When the (001) surface of Si (Ia-3) (13.3 Å film, hydrogen-capped) is calculated with PBE+rVV10L (remark: doubtful: it includes the strain energy of another functional's geometry), the surface energy relative to the bulk and H2 molecules is 0.244 J/m². When the (001) surface of diamond-cubic Ge (Fd-3m) (5.8 Å film, hydrogen-capped) is calculated with DFT (PBE), the surface energy relative to the bulk and H2 molecules is 0.600 J/m². We ran DFT (PBE) on a 2H-SiC(10-10) slab (P63mc) (13.4 Å film, hydrogen-capped) and found that its surface energy relative to the bulk and H2 molecules is -0.060 J/m². When a SnGe5(0 1 0) slab (Imm2) (6.2 Å film, hydrogen-capped) is calculated with PET-OMat-S (machine-learned potential), the surface energy relative to the bulk and H2 molecules is 0.252 J/m². When a SnGe(11-20) slab (R-3m) (6.5 Å film, hydrogen-capped) is calculated with r2SCAN meta-GGA (remark: doubtful: it includes the strain energy of another functional's geometry), the surface energy relative to the bulk and H2 molecules is 0.278 J/m². We ran PET-OMat-S (machine-learned potential) on a SiGe(1 0 0) slab (Iba2) (6.8 Å film, hydrogen-capped) and found that its surface energy relative to the bulk and H2 molecules is 0.111 J/m². When a GeSi3(0 1 0) slab (Pmc21) (6.7 Å film, hydrogen-capped) is calculated with r2SCAN meta-GGA, the surface energy relative to the bulk and H2 molecules is 0.216 J/m². When a Ge5Si(1 0 0) slab (Imm2) (6.0 Å film, hydrogen-capped) is calculated with DFT-LDA, the surface energy relative to the bulk and H2 molecules is 0.138 J/m². We ran DFT-LDA on a SnSi2Ge3(0 1 0) slab (Imm2) (6.0 Å film, hydrogen-capped) and found that its surface energy relative to the bulk and H2 molecules is 0.194 J/m². We ran vdW-DF on a SnSi2(1 0 0) slab (Imma) (6.1 Å film, hydrogen-capped) (remark: doubtful: it includes the strain energy of another functional's geometry) and found that its surface energy relative to the bulk and H2 molecules is 0.102 J/m². When a SnSi3(0 1 0) slab (Fmm2) (4.8 Å film, hydrogen-capped) is calculated with PET-MAD-S 1.6 (machine-learned potential), the surface energy relative to the bulk and H2 molecules is 0.375 J/m². We ran DFT (PBEsol) on the (11-20) surface of Sn2GeSi (R3m) (8.7 Å film, hydrogen-capped) (remark: doubtful: it includes the strain energy of another functional's geometry) and found that its surface energy relative to the bulk and H2 molecules is 0.356 J/m².